Q: What does AM05 give for BaHO2V (No. 123)?
A: The net spin moment is 0.00 Bohr magnetons per atom.

Q: What does r2SCAN give for TiMnO4 (P21/c) (+1% biaxial strain in the (001) plane)?
A: The net spin moment is 0.00 Bohr magnetons per atom.

Task: estimate the rev-vdW-DF2 result for HgMn8Ta3 (No. 156).
Answer: net spin moment 0.06 Bohr magnetons per atom

Q: What does PBEsol give for Al8Fe4U (No. 139)?
A: The net spin moment is 0.47 Bohr magnetons per atom.

Q: What does HSE06 give for manganese(II) carbodiimide (No. 187)?
A: The net spin moment is 0.00 Bohr magnetons per atom.

Q: What does LDA give for Li2PbMnCl6 (P-1) (spins up-up-down)?
A: The net spin moment is 0.17 Bohr magnetons per atom.

Task: estimate the r2SCAN+D3(BJ) result for C14H10Br4FeS9 (No. 2) (at 4 GPa).
Answer: net spin moment 0.13 Bohr magnetons per atom

Task: estimate the HSEsol result for BaMn2Sn2 (No. 139).
Answer: net spin moment 0.00 Bohr magnetons per atom

Task: estimate the AM05 result for Bi2CuU (No. 129) (remark: not the ground state).
Answer: net spin moment 0.60 Bohr magnetons per atom

Task: estimate the PBEsol+SOC result for alpha-O (C2/m) (started as C2/c).
Answer: net spin moment 1.00 Bohr magnetons per atom

Task: estimate the vdW-DF2 result for Ba2LaO6Ru (No. 148) (+1.6% uniaxial strain along [1-100]).
Answer: net spin moment 0.30 Bohr magnetons per atom

Q: What does GAM give for CoFe5Ni (No. 8)?
A: The net spin moment is 2.41 Bohr magnetons per atom.